Simulation summary

crystal, space group, system, method, remark, E_f [eV]
HfCoFeSi2, "I-4m2, No. 119", "neutral V(Fe), 25-atom cell, from the pure elements", HSE06, doubtful: it includes the strain energy of another functional's geometry, 0.2
Mg2Au4Sn, C2/m, "neutral Au vacancy (next to 8 Au and 6 Mg), 42-atom cell, from the pure elements", r2SCAN+SOC, doubtful: it includes the strain energy of another functional's geometry, 0.5
TiSi5C6, "R3, No. 146", "neutral C(Si) (site 1 of 3), 48-atom cell, from the pure elements", HSE06, doubtful: the cell isn't fully relaxed, 4.3
WTaS3Se, -, "neutral V(S) (site 1 of 3) in a sheet, 36-atom cell, from the pure elements", r²SCAN, -, 3.6
PdRhLaSi2, "I-4m2, No. 119", "neutral V(Pd), 25-atom cell, from the pure elements", PET-MAD-S 1.6 (machine-learned potential), -, 2.0
InZn2La4, "R-3m, No. 166", "neutral In(La) (10-fold site), 28-atom cell, from the pure elements", HSE06, doubtful: it includes the strain energy of another functional's geometry, -0.3
Sn3Mg, "I4/mmm, No. 139", "neutral V(Sn) (site 2 of 2), 32-atom cell, Mg-rich", r2SCAN+SOC, -, 0.1
SrCaU2O8, P2/m, "neutral O vacancy (site 3 of 4), 24-atom cell, from the pure elements", PBEsol, -, 3.1
WTa3, "R-3m, No. 166", "neutral W(Ta), 32-atom cell, W-rich", r²SCAN, -, -0.2
Zr2Hf2C3, "P-1, No. 2", "neutral Zr(Hf), 28-atom cell, from the pure elements", HSE06, doubtful: it includes the strain energy of another functional's geometry, 0.0
ZrHfCTe, "P-3m1, No. 164", "neutral Te(Hf), 32-atom cell, from the pure elements", PBEsol, -, 5.7
Sr5Ge2Sb, "Fmmm, No. 69", "neutral V(Sr) (9-fold site), 32-atom cell, from the pure elements", rev-vdW-DF2, doubtful: it includes the strain energy of another functional's geometry, 1.9
ZrVPt6, P4/mmm, "neutral Zr vacancy, 32-atom cell, from the pure elements", r²SCAN, -, 4.5
Al2Co5Ir, "Amm2, No. 38", "neutral Al(Co) (site 1 of 3), 32-atom cell, from the pure elements", r²SCAN, "doubtful: the cells may differ in a second way, such as a distortion that only some of them made, so their differences needn't come from the stated change", -2.3
RhNb7, "R-3m, No. 166", "neutral V(Nb) (site 3 of 3), 32-atom cell, Rh-rich", PET-MAD-S 1.6 (machine-learned potential), -, 2.9
Zn2Sc2O5, "P-3m1, No. 164", "neutral V(O) (next to 3 Sc and 3 Zn), 36-atom cell, from the pure elements", HSE06, doubtful: it includes the strain energy of another functional's geometry, 5.3
Pd6Ag5Sn, P2/m, "neutral Ag-on-Pd antisite (next to 6 Ag, 4 Pd and 2 Sn), 24-atom cell, from the pure elements", r²SCAN, -, 0.4
Ta2NbRu, Fm-3m, "neutral Ru vacancy, 32-atom cell, from the pure elements", LDA, doubtful: it includes the strain energy of another functional's geometry, 4.8
HfSiC2, "P3m1, No. 156", "neutral V(Hf) (site 2 of 4), 48-atom cell, from the pure elements", r²SCAN, -, 8.8
Rh3LaMg9, "P-1, No. 2", "neutral V(Mg) (next to 1 La, 6 Mg and 3 Rh), 26-atom cell, from the pure elements", HSE06, doubtful: it includes the strain energy of another functional's geometry, 0.7
Ga2Ag3Sr, "P-1, No. 2", "neutral C(i), 24-atom cell, from the pure elements", SOGGA, doubtful: it includes the strain energy of another functional's geometry, 3.0
Ge2HfTiO6, "R3m, No. 160", "neutral V(Ge) (site 2 of 2), 40-atom cell, from the pure elements", r²SCAN, -, 1.6
Ga7Ni5Sc, "C2, No. 5", "neutral Sc(Ga) (next to 5 Ga, 5 Ni and 2 Sc), 26-atom cell, from the pure elements", LDA, doubtful: it includes the strain energy of another functional's geometry, -0.2
WV4Zr, "F-43m, No. 216", "neutral vanadium-on-Zr antisite defect, 24-atom cell, from the pure elements", r²SCAN, -, 0.1